First-principles data

- AB-type thermal ALD process for Rh on Rh(111) (A = Rh(C2H4)2(acac), B = N2H4), doses: 10 Pa for 2 s then 100 Pa for 10 s, with 5 s purges, acac: acetylacetonate: a mean-field microkinetic model on optB88-vdW//rev-vdW-DF2 (worse than guessing on published processes) (remark: this model missed its lab check; the model has no sink for the precursor's carbon, so any that stays limits growth; no sign that the precursor is stable) atomic layer deposition window, upper temperature (scanned 50–400 °C) 400 °C
- two-step (EtCp)2MoH2–H2O2 sequence for thermal ALD of Mo on Mo(110), doses: 10 Pa for 2 s then 100 Pa for 10 s, with 5 s purges: a mean-field microkinetic model on RPBE//rev-vdW-DF2 (worse than guessing on published processes) (remark: this model missed its lab check; the precursor already loosens a ligand as it lands; the model has no sink for the precursor's carbon, so any that stays limits growth; no sign that the precursor is stable; saturation is unsure, as dense layers rebuild the surface) atomic layer deposition window, upper temperature (scanned 50–400 °C) 225 °C
- Ir growth on Ir(111) by thermal ALD with (EtCp)Ir(cod)–O3–H2 cycles, doses: 10 Pa for 2 s then 100 Pa for 10 s then 100 Pa for 10 s, with 5 s purges, cod: 1,5-cyclooctadiene: a mean-field microkinetic model on optB88-vdW//rev-vdW-DF2 (worse than guessing on published processes) (remark: this model missed its lab check; the model has no sink for the precursor's carbon, so any that stays limits growth; no sign that the precursor is stable; near this end, the outcome rests on a by-product's vapour pressure, which is very unsure; near this end, etching may be this functional's error) atomic layer deposition window, upper temperature (scanned 50–400 °C) 375 °C
- thermal ALD of Ru on Ru(0001) from RuCp2, then H2O, doses: 10 Pa for 2 s then 100 Pa for 10 s, with 5 s purges: a mean-field microkinetic model on r2SCAN+rVV10//rev-vdW-DF2 (worse than guessing on published processes) (remark: this model missed its lab check; the model has no sink for the precursor's carbon, so any that stays limits growth; no sign that the precursor is stable) atomic layer deposition window, upper temperature (scanned 50–400 °C) 375 °C